First-principles data

NaYbS2(10-14) surface (No. 166), terminated by S over NaYb / r2SCAN / out-of-plane displacement of outer sulfur atoms (positive away from the slab centre): 0.04 Å
Tl5Te2Cl(001) surface (No. 140), terminated by half a plane of Cl over 2 Tl / r2SCAN+rVV10 / γ_surf: 0.26 J/m^2
Fe4AgAl5(100) surface (No. 123), terminated by Fe4Ag over 5 Al and, on the other side, terminated by 5 Al over Fe4Ag / r2SCAN / averaged surface energy E_surf: 2.02 J/m^2 / mean tensile surface stress averaged over in-plane directions: 1.9 N/m
Sc4CON2(101) surface (No. 139), terminated by half a plane of ScO over ScN / r2SCAN / γ_surf: 1.99 J/m^2
Li2O (Fm-3m), (110) surface, ending in Li2O over Li2O, from the bulk band edges / r2SCAN / EA: -0.59 eV
HfPdSb (No. 62), dilute La impurity / r2SCAN (remark: it replaces Hf) / ΔH_sol at saturation: 0.80 eV / relaxation volume ΔV_rel: 14.9 Å³ per solute atom
NiV2S5 (Cmcm) / r2SCAN+rVV10 / E_exf: 21.2 meV/Å^2 / energy of exfoliation: 62 meV per atom / density of states D(E_F) of the free-standing layer: 0.16 per eV per atom / single-layer band overlap: 0.05 eV / monolayer work function: 5.82 eV
SrCuScS3 (No. 63), V_S, frac. coords [0, 0.37, 0.56], Wyckoff symbol 8f / HSE06 (remark: further charges may be stable) / (+2/+1) charge transition level above the VBM: 1.06 eV / (+2/+1) charge transition level below the CBM: 0.83 eV / (+1/0) charge transition level above the VBM: 1.27 eV / (+1/0) charge transition level below the CBM: 0.62 eV
low quartz (SiO2), F_i-As_Si complex / HSE06 (remark: the host may rearrange around As_Si–F_i(-2)) / (0/−2) charge transition level above the VBM: 5.55 eV / (0/−2) charge transition level below the CBM: 2.23 eV
Ca2TiO4(001) surface (No. 70), terminated by 2 O over Ca2Ti / r2SCAN / computed surface bandgap E_g: 3.62 eV
NixFe1−xCO3 (x = 0.25) (No. 167), disordered solid solution / r2SCAN+U / mixing energy: 1.6 meV per atom / mixing enthalpy interaction parameter: 0.043 eV per shared site / net spin magnetic moment per atom: 0.00 Bohr magnetons per atom / calculated density: 4.04 g/cc / V/V_Vegard − 1: 0.0 %
CaNi2P2 (I4/mmm), Ca and Ni on each other's sites, charge: 0 / r2SCAN / close anti-site pair energy: 5.34 eV